| crystal | space group | method | enthalpy of formation [eV atom⁻¹] |
|---|---|---|---|
| Nb-Mo-Al compound Nb3Mo3Al2 | R32 | SCAN | -0.24 |